First-principles data

Crystal; Symmetry; System; Method; Remark; Result
free pair of neutral tin and gold atoms; -; lowest-energy spin-unrestricted solution found; scalar-relativistic r2SCAN; -; "expectation value of S² (1.5 Å apart) 0.76; expectation value of S² (1.6 Å apart) 0.76; expectation value of S² (1.8 Å apart) 0.76; expectation value of S² (2 Å apart) 0.76; expectation value of S² (2.2 Å apart) 0.76; expectation value of S² (2.4 Å apart) 0.76"
gas-phase reaction Si(CH3)3(N(C(CH3)(NCH(CH3)2))(CH(CH3)2)) → Si(CH3)3(N(C(CH3)(NCHCH3))(CH(CH3)2)) + CH3; -; -; ωB97M(2)//PBE0-D3(BJ); not checked against measurements; reaction enthalpy at 298 K 321.4 kJ/mol
C2H4* dissociation to CH2CH* + H* at the (10-11) surface of ruthenium; -; -; harmonic transition-state theory on rev-vdW-DF2; this method missed its lab check on barriers; "log10 of the forward rate constant in s⁻¹ (200 °C) 10.5; log10 of the forward rate constant in s⁻¹ (300 °C) 10.9; log10 of the forward rate constant in s⁻¹ (400 °C) 11.2; log10 of the backward rate constant in s⁻¹ (300 °C, per site at unit coverages) 7.4; log10 of the reaction probability per collision from the gas (300 °C) 0.0"
Ce-doped t-HfO2 (P42/nmc, 12.5% Ce on cation sites); -; epitaxially strained to the (111) plane of the polar phase at -2% biaxial strain, in its own lowest-energy orientation, single Hf28Ce4O64 SQS; r2SCAN+rVV10; "not checked against measurements; the tetragonal cell is distorted, and is tetragonal only on average"; "shortest edge of the pseudocubic cell 5.128 Å; middle edge of the pseudocubic cell 5.136 Å; longest edge of the pseudocubic cell 5.260 Å"
RuCp2 adsorbed on TiN(111), with a full layer of O in the places of the next N, and H on one O in three; -; non-dissociative adsorption, θ = 1.08 nm⁻²; rev-vdW-DF2; "not checked against measurements; an idealized termination"; adsorption energy (negative if bound) -0.80 eV
one Mo atom on unsupported monolayer h-BN with a hole formed by removing one N and its three neighbours, its 6 rim atoms each bonded to one H; -; at the top of the penetration barrier; r2SCAN+rVV10; -; "distance from the sheet's mid-plane 0.40 Å; Bader charge of Mo 0.39 e; Hirshfeld moment of Mo 1.86 μB; net spin moment 2 μB; shortest Mo-B distance 2.13 Å; shortest Mo-N distance 2.16 Å"
gaseous AlCl2(NH2); -; name: amidodichloroaluminium; CCSD(T)//ωB97X-D3(BJ); not checked against measurements; "adiabatic ionization energy 9.94 eV; adiabatic electron affinity 0.61 eV; anion vertical detachment energy 1.99 eV"
MoSi2; No. 139; C11b structure, uniaxial compression along [100], all other stress components relaxed; r2SCAN; -; "strain energy (at 0.8% compressive strain) 1.1 meV/atom; strain energy (at 2% compressive strain) 6.6 meV/atom; strain energy (at 4% compressive strain) 26.9 meV/atom; strain energy (at 6% compressive strain) 62.1 meV/atom; strain energy (at 8% compressive strain) 113.0 meV/atom; strain energy (at 10% compressive strain) 179.9 meV/atom"
AlNi; No. 221; Ti-C pair (Ti on Al's site and C off-centre on a vacant Ni site), CsCl-type structure, 108-site supercell, pair separation 1.96 Å, lattice-site separation 2.48 Å, 3 shared host neighbors, C coordinated by 1 Ni and 3 Al; PBEsol on rescaled r2SCAN geometries; "not checked against measurements; the lone C has another site of nearly the same energy; may include binding to the vacancy beside C"; binding energy (positive if they attract) 0.852 eV
Rh 3-atom cluster on α-cristobalite SiO2(101) with 4.9 F per square nanometre; -; without surface reaction; rev-vdW-DF2; "the same calculation in r2SCAN+rVV10 missed its lab check; rests on an intact structure that is metastable against reacting with the surface; the flat form isn't level"; energy of the heaped or upright form less the flat-lying form 0.00 eV
a 5-atom Mo cluster on monolayer h-BN; -; lowest heaped or upright form; r2SCAN+rVV10; -; "shortest Mo-Mo distance within the cluster 2.16 Å; shortest distance to a surface N atom 2.30 Å; net Bader charge on the cluster 0.68 e; net Hirshfeld spin moment on the cluster 0.1 μB; adhesion energy against the free cluster frozen in this shape (positive if bound) 2.02 eV"
substitutional Co at a site 2.2 Å below the Ir(111) surface; -; -; RPBE on rescaled rev-vdW-DF2 geometries; "the same calculation in rev-vdW-DF2 missed its lab check on pure metals; its moment differs between functionals, so its structure may too"; "substitution energy (Co taken from ferromagnetic solid Co, Ir returned to solid Ir) -0.10 eV; segregation energy (from the like site 4.4 Å deep, negative if this site is favored) -0.25 eV"
reaction Ti(CH3CH(CH2)CH3)Br3* → Ti(CH3C(CH2)CH3)Br3* + H* on Al-terminated γ-TiAl(110); -; -; rev-vdW-DF2; "this method missed its lab check; further bonds break past the saddle"; activation barrier from the adsorbed reactant 0.80 eV
initially bare monoclinic HfO2(-111), then modified (O replaced by 2 F: 0.8 per nm²); -; recoil ejection of HfF from the surface, kick along the outward normal to the group HfF as a whole with ligands that it shared with its neighbours, which has 5 Hf-O, 1 Hf-F and 1 F-Hf bonds to the surface and whose Hf lies 1.23 Å below the highest atom, 1.31 nm² cell at 0 K, one trajectory after a recoil of 19.28 eV; r2SCAN molecular dynamics; may be off, as the trajectory didn't conserve energy well; "greatest force pulling the HfF back 7.08 eV/Å; rise of the HfF at the greatest force 1.1 Å; angle of its flight from the normal (as the HfF2O comes clear) 44 degrees; kinetic energy of its lateral motion (as the HfF2O comes clear) 0.88 eV; kinetic energy of its rotation and vibration (as the HfF2O comes clear) 1.63 eV; kinetic energy of the slab (as the HfF2O comes clear) 2.44 eV"
pristine Si(001)(2×1); -; band of the bend of GeH bonded to three Si (2 modes per cell) at the reacting site after the step AsH3(g) → AsH2* + H* (at neighbouring atoms of two dimers in one row (bare Ge and bare Ge)), lateral cell size 2.4 nm²; r2SCAN+rVV10; the product may have lower forms; "harmonic wavenumber of the band's lowest mode 541 cm-1; harmonic wavenumber of the band's highest mode 563 cm-1"
substitutional nitrogen impurity (N_O) in amorphous InGaZnO4; -; O site, original bond lengths 1.82 Å (Ga), 2.01 Å (Zn), 2.11 Å (In); r2SCAN; "a learned potential made the glass; not checked against measurements, and a related check on crystals missed; a single hole may be bound too weakly; one site in one model"; effective correlation energy U -0.31 eV
gaseous Si(allyl)F3; -; name: (allyl)trifluorosilane; ωB97X-D3(BJ); -; "shortest Si-C distance (center to ligand) 1.842 Å; longest Si-C distance (center to ligand) 3.711 Å; Si-F distance (center to ligand) 1.585 Å; F-Si-F angle 107 degrees; smallest F-Si-allyl angle 94 degrees; largest F-Si-allyl angle 137 degrees"
free pair of neutral strontium and lanthanum atoms; -; lowest-lying state found, taken as positive with the positive pole at La; scalar-relativistic r2SCAN; -; "dipole moment (0.8 Å apart) -0.15 D; dipole moment (0.9 Å apart) 1.92 D; dipole moment (1 Å apart) 2.74 D; dipole moment (1.1 Å apart) 3.22 D; dipole moment (1.2 Å apart) 2.16 D; dipole moment (1.3 Å apart) 0.62 D"
amorphous oxide with a metal composition of In:Ga:Zn = 1:4:1; -; "O vacancy (charge +1; the missing O was bonded to 1 In, 1 Ga and 1 Zn; nearest metals In at 2.0 Å, Ga at 2.1 Å, Zn at 2.2 Å, Ga at 3.3 Å and Ga at 3.7 Å)"; LAK on r2SCAN geometries; "not checked against measurements; a learned potential made the glass; this form is never the stable one in HSE06"; "standard deviation of the whole ESR pattern from In, Ga and H hyperfine splittings 429.9 mT; standard deviation of the whole ESR pattern from In, Ga and H hyperfine splittings (without the nucleus that adds most) 7.2 mT; participation ratio of the spin (as a share of a cell of about 170 atoms) 0.035"
clean Co(0001); -; "reaction C6H17N2Si* + H2O → SiMe2(NMe2)2 + OH* at a full inhibitor layer of bis(dimethylamino)dimethylsilane (bound by SiMe2(NMe2)2 → SiC6H17N2* + ½ H2; 0.7 per nm²), lateral cell area: 1.47 nm²"; r2SCAN+rVV10; -; zero-point correction to the transition-state energy (relative to the separated reactants) -0.04 eV
O vacancy with added S near the amorphous HfO2/amorphous In2O3 interface; -; 0.6 Å into the a-In2O3 from interface 1; r2SCAN; "one site in one model; the glass itself may hold the carrier; the passivant doesn't stay bonded at the defect; includes a wider rearrangement of the stack; the same calculation in HSE06 missed its lab check"; transition level above valence band of amorphous In2O3 (+4/+2) 0.92 eV
wurtzite GaN; -; substitutional Nb impurity at the Ga site, charge +2, atom: N with 1 Nb at 1.95 Å and 3 Ga at 2.03 Å, 1.9 Å from the defect; PBEsol ΔSCF on r2SCAN geometries; "such values missed their lab check; less sure, as charge may have moved towards the hole"; core-level N 1s binding-energy shift (relative to the perfect crystal) 1.18 eV
W; Im-3m; Y on W's site; r2SCAN; the same calculation in PBEsol missed its lab check; isotropic principal value of the elastic dipole (positive if it expands the crystal) 13.6 eV
SiClOC(CH3)(CHC(CH3)(O)) on NiSi(111), mixed Ni/Si termination; -; -; rev-vdW-DF2; -; Si-Cl bond length within the adsorbate 2.08 Å